Calculated properties

| Formula | Space group | System | Functional | Remark | Result |
|---|---|---|---|---|---|
| amorphous indium gallium oxide with an atomic In:Ga ratio of 3:1 | - | O atom (bonded to 4 In; 2.63 Å from the defect) at an O vacancy (charge +2; the missing O was bonded to 3 In and 1 Ga; nearest metals In at 2.2 Å, Ga at 2.2 Å, In at 2.3 Å, In at 2.5 Å and In at 3.3 Å) | r²SCAN | not checked against measurements; a learned potential made the glass; the structure isn't a minimum in HSE06; without the cell's charged background, about 0.2 eV higher per unit of positive charge; with the core hole its sign may differ | O 1s binding energy shift in the initial-state approximation, relative to the O mean in the pristine film 0.89 eV; defect-induced initial-state shift in the O 1s binding energy of the same atom 0.77 eV |
| HfO2/SiO2 gate stack on Si(110) | - | Hf atom (bonded to 7 O at 2.04 to 2.67 Å; 3.4 Å from the defect's centre; 2.3 Å into the amorphous HfO2 from the SiO2/HfO2 interface nearest the channel's upper face) at an O vacancy (charge +2; 3.5 Å into the amorphous HfO2 from the SiO2/HfO2 interface nearest the channel's upper face) in a stack | HSE06 | one small model of the interface; includes a wider rearrangement of the stack; atoms move off their sites; the defect has rebonded away from its first site | ground-state IAO charge of Hf 1.68 e |
| the second transition state in the aqueous cleavage of the Hf-N bond of HfF3-NH2 (a cluster model of the oxidised surface of a nitride of Hf) by H3PO4 | - | 3 further explicit waters, etchant at 1 mol/L, a path on which the metal first binds the new group; at this point: Hf-N breaks | ωB97M-V/SMD//B3LYP-D4 | - | Wiberg index of the scissile Hf–N bond to the leaving group 0.12; IAO partial charge of the central Hf 1.86 e; leaving-nitrogen IAO charge -0.84 e |
| rhombohedral lanthanum aluminium oxide | #167 | point defect Sn(Al), ground-state structure at each charge state q | DD-r2SCAN | rough, as the host's stress is far from linear; not checked against measurements | relaxation volume (charge state -1, electron reservoir at the VBM) 22.8 Å³; relaxation volume in charge state -1 with the Fermi level at the conduction band minimum 24.2 Å³; ∂E^f/∂ε_biax, (001) plane, tensile ε > 0, q = -1, EF = VBM -558 meV/%; strain sensitivity of the defect formation energy under [100] uniaxial tensile stress, signed minimum over orientations (q = -1, Fermi level at VBM) -338 meV/%; upper limit over orientations of the formation energy vs. tensile strain slope, uniaxial stress along [100], charge -1, Fermi energy at the valence band edge -28 meV/% |
| hafnium zirconate | #7 | C(O)–Sr(Hf) pair, polar orthorhombic phase, Hf and Zr in alternate (001) planes, charge -1, spin 1/2, on the O site with 2 Hf and 1 Zr at a mean 2.11 Å, about C1 symmetry, nucleus: Zr with 7 O at 2.05 to 2.30 Å, 3.55 Å from the atom with the most spin | HSE06 | the isotropic part is numerically unsure by about 3 MHz; the isotropic part lacks core polarization | a_iso(⁹¹Zr) -5.49 MHz |
| gas-phase protonolysis WO2Cl2 + CH3C(O)OH → WO2(CH3C(O)O)Cl + HCl | - | - | ωB97X-D3(BJ) | - | entropy of the singlet transition state relative to the separated reactants at 298 K and 1 bar -170.6 J/(mol K); zero-point energy correction to the activation enthalpy from separated reactants (singlet pathway) -6.9 kJ mol⁻¹ |
| single Ti adatom on clean InP(110) | - | - | PBEsol | the same calculation in r2SCAN+rVV10 missed its lab check on barriers; the adatom is only metastable, as it can enter the surface; the adatom is metastable, as it's lower once it enters or rearranges the surface; it lies within the top layers, so is no ordinary adatom; assumes that the spin changes freely along the path | surface migration energy by the hopping mechanism, easiest direction 1.197 eV; activation energy for surface diffusion by hopping, second-lowest-barrier direction 2.340 eV |
| cobalt monoaluminide | #221 | [111] tensile test at a constant confining pressure of 4 GPa, other stresses relaxed, stress and strain measured from the hydrostatically compressed state | r²SCAN | run without spin, though a magnetic state lies lower at the highest stress | minimum phonon frequency over q-points commensurate with a small supercell at a tensile strain of 20% (excluding acoustic modes at Γ, imaginary given as negative) 2.34 THz |